DFT results

hexagonal HfTiN2 [P63/mmc], neutral vacant Ti site, 32-atom supercell by DFT-r2SCAN → density of states within about 0.4 eV of the Fermi level 0.200 states/eV per atom
hexagonal Ta2Nb3VN6 [P-6m2], W-on-Nb substitution (site 2 of 2), 1-in-12 replacement by DFT-PBEsol → density of states within about 0.4 eV of the Fermi level 0.258 states/eV per atom
tetragonal MgWRh6 [P4/mmm], Mo-on-W substitution, 1-in-4 replacement by DFT-r2SCAN → density of states within about 0.4 eV of the Fermi level 0.795 states/eV per atom
L12 Ni3Sn [Pm-3m], Zr substituting for Ni, 1 in 24 by DFT-HSE06 → density of states within about 0.4 eV of the Fermi level 0.376 states/eV per atom
trigonal Au3Ag7Ga [P3], Cd-on-Ag substitution (next to 7 Ag, 2 Au and 2 Ga), 1-in-21 replacement by HSE12s → density of states within about 0.4 eV of the Fermi level 0.253 states/eV per atom
cubic AuNiSb [F-43m], Hg-on-Au substitution, 1-in-8 replacement by DFT-PBEsol → density of states within about 0.4 eV of the Fermi level 0.540 states/eV per atom
tetragonal FePd7 [I4/mmm] by BEEF-vdW → density of states within about 0.4 eV of the Fermi level 1.087 states/eV per atom, spin polarisation near the Fermi level -26.28 %, largest spin moment on one atom 3.267 μB
hexagonal SiBi3O7 [P63], neutral vacant Si site, 44-atom supercell by DFT-r2SCAN → density of states within about 0.4 eV of the Fermi level 0.033 states/eV per atom
monoclinic NbW3S3Se5 [Pm], neutral Nb interstitial, 24-atom supercell by r²SCAN+rVV10 (remark: doubtful: the cells may differ in a second way, such as a distortion that only some of them made, so their differences needn't come from the stated change) → density of states within about 0.4 eV of the Fermi level 0.284 states/eV per atom
tetragonal Ag2CuTiS4 [I-42m] by DFT-PBEsol (remark: doubtful: the average over energy may be far from the value at the Fermi level itself, and can even change the other way) → density of states within about 0.4 eV of the Fermi level 0.537 states/eV per atom
monoclinic MnMo5Ru2C4N4 [Cm], dopant pair: middle by SCAN+rVV10 → density of states within about 0.4 eV of the Fermi level 0.478 states/eV per atom
tetragonal PdNi4AlP [P4/mmm], Cu-on-Pd substitution, 1-in-4 replacement by HSEsol → density of states within about 0.4 eV of the Fermi level 0.190 states/eV per atom
Ga4Al4N7As [Cm], Si substituting for Al (site 1 of 4), 1 in 8 by optB88-vdW → density of states within about 0.4 eV of the Fermi level 0.101 states/eV per atom
monoclinic CaAg6In6 [C2/m], neutral vacant In site (site 2 of 3), 26-atom supercell by DFT (LDA) → density of states within about 0.4 eV of the Fermi level 0.370 states/eV per atom
RuB2 [Pmmn], Ca substituting for Ru, 1 in 8 by DFT-PBEsol → density of states within about 0.4 eV of the Fermi level 0.286 states/eV per atom
Ba2MgAl7 [P-4m2], Pb substituting for Mg, 1 in 4 by DFT-HSE06 → density of states within about 0.4 eV of the Fermi level 0.231 states/eV per atom